Simulation summary

DFT-PBE run on chalcopyrite CuInSe2 (I-42d), (110) surface, 8.3 Å film finished: mean distance to the nearest neighbour = 2.444 Å, distance between the film's outermost nuclei = 6.733 Å, shortest distance between two atoms = 2.345 Å
DFT-PBEsol run on ordered Hf₀.₅Ti₀.₅O₂ (C2/m), (100) slab, 10.0-Å-thick slab finished: mean distance to the nearest neighbour = 1.963 Å, distance between the film's outermost nuclei = 8.831 Å, shortest distance between two atoms = 1.914 Å
DFT-PBE run on Al₄P₂AsSb (Cm), (010) slab, 8.1-Å-thick slab finished: mean distance to the nearest neighbour = 2.411 Å, distance between the film's outermost nuclei = 7.223 Å, shortest distance between two atoms = 2.342 Å
DFT-PBEsol run on ordered InAs₀.₅Sb₀.₅ (P3m1), (112̄0) slab, 4.4-Å-thick slab finished: mean distance to the nearest neighbour = 2.639 Å, distance between the film's outermost nuclei = 3.092 Å, shortest distance between two atoms = 2.589 Å
DFT-PBEsol run on TiIrSi2, (100) film, about 8 Å thick (on the ordered crystal's own axes), with Ru for the outermost Ir finished: mean distance to the nearest neighbour = 2.415 Å, height between the outermost atoms = 6.136 Å, distance from a replaced site to the nearest atom of the rest of the film = 2.276 Å
DFT-PBEsol run on Hf₂TiC₃ (Immm), (001) slab, 14.3-Å-thick slab finished: mean distance to the nearest neighbour = 2.197 Å, distance between the film's outermost nuclei = 12.53 Å, shortest distance between two atoms = 2.134 Å
DFT-r2SCAN run on tetragonal ZnF₂, (110) slab, 6.8-Å-thick slab finished: mean distance to the nearest neighbour = 1.967 Å, distance between the film's outermost nuclei = 6.222 Å, shortest distance between two atoms = 1.926 Å
DFT-PBEsol run on L10 CoPt, (110) slab, 5.6-Å-thick slab finished: mean distance to the nearest neighbour = 2.588 Å, distance between the film's outermost nuclei = 3.732 Å, shortest distance between two atoms = 2.567 Å
DFT-PBEsol run on Ga₂AlAs₂Sb (Pmn2₁), (100) slab, 8.2-Å-thick slab finished: mean distance to the nearest neighbour = 2.480 Å, distance between the film's outermost nuclei = 6.980 Å, shortest distance between two atoms = 2.436 Å
PBE+D3(BJ) run on WMoSe₃Te (Pmc2₁), isolated sheet, 2 monolayers finished: mean distance to the nearest neighbour = 2.562 Å, height between the outermost atoms = 10.14 Å, mean spacing of the layers = 6.566 Å
DFT-PBE run on NbMnN (I4₁md), (110) slab, 4.5-Å-thick slab finished: mean distance to the nearest neighbour = 1.890 Å, distance between the film's outermost nuclei = 3.016 Å, shortest distance between two atoms = 1.848 Å
DFT-PBE run on PtCu3 (Pm-3m), (111) surface, 10.8 Å film finished: mean distance to the nearest neighbour = 2.612 Å, distance between the film's outermost nuclei = 8.582 Å, shortest distance between two atoms = 2.597 Å
DFT-PBEsol run on GaAlPSb (P3m1), (11-20) surface, 12.3 Å film finished: mean distance to the nearest neighbour = 2.426 Å, distance between the film's outermost nuclei = 11.40 Å, shortest distance between two atoms = 2.316 Å
DFT-PBEsol run on Fe₂CoNiB₂ (Fmm2), (110) slab, 3.6-Å-thick slab finished: mean distance to the nearest neighbour = 1.960 Å, distance between the film's outermost nuclei = 2.484 Å, shortest distance between two atoms = 1.830 Å
PBE+D3(BJ) run on HfZr₂VSe₈ (C2/m), isolated sheet, 2 monolayers finished: mean distance to the nearest neighbour = 2.593 Å, height between the outermost atoms = 9.300 Å, mean spacing of the layers = 6.012 Å
DFT-PBE run on CuAl3 (Pm-3m), (111) surface, 4.5 Å film finished: mean distance to the nearest neighbour = 2.752 Å, distance between the film's outermost nuclei = 2.405 Å, shortest distance between two atoms = 2.752 Å
DFT-PBE run on NiAs-type CrSb, (101̄0) slab, 13.9-Å-thick slab finished: mean distance to the nearest neighbour = 2.727 Å, distance between the film's outermost nuclei = 12.73 Å, shortest distance between two atoms = 2.713 Å
DFT-PBEsol run on ordered Zr₀.₄Ti₀.₆N (C2/m), (001) slab, 14.6-Å-thick slab finished: mean distance to the nearest neighbour = 2.073 Å, distance between the film's outermost nuclei = 13.59 Å, shortest distance between two atoms = 1.949 Å
DFT-PBEsol run on Cr₃S₄ (C2/m), (001) slab, 10.4-Å-thick slab (remark: not the ground state) finished: mean distance to the nearest neighbour = 2.274 Å, distance between the film's outermost nuclei = 9.716 Å, shortest distance between two atoms = 2.188 Å
DFT-PBE run on InGaAlN₃ (P3m1), (112̄0) slab, 9.9-Å-thick slab finished: mean distance to the nearest neighbour = 1.929 Å, distance between the film's outermost nuclei = 8.829 Å, shortest distance between two atoms = 1.818 Å
PBE+D3(BJ) run on VOCl (Pmmn), isolated sheet, 2 monolayers finished: mean distance to the nearest neighbour = 2.082 Å, height between the outermost atoms = 13.03 Å, mean spacing of the layers = 7.847 Å
DFT-PBEsol run on VCoCr2Cl12, sheet finished: mean distance to the nearest neighbour = 2.281 Å, height between the outermost atoms = 2.737 Å, lattice constant a = 5.904 Å, lattice constant b = 10.19 Å, mean distance from Co to its 6 nearest neighbours = 2.229 Å, mean distance from V to its 6 nearest neighbours = 2.348 Å
PBE+D3(BJ) run on MgCuClBr₃ (Cm), isolated sheet, 2 monolayers finished: mean distance to the nearest neighbour = 2.490 Å, height between the outermost atoms = 9.182 Å, mean spacing of the layers = 6.130 Å
DFT-PBE run on anti-rutile Ti₂N, (001) slab, 6.1-Å-thick slab finished: mean distance to the nearest neighbour = 1.981 Å, distance between the film's outermost nuclei = 4.517 Å, shortest distance between two atoms = 1.893 Å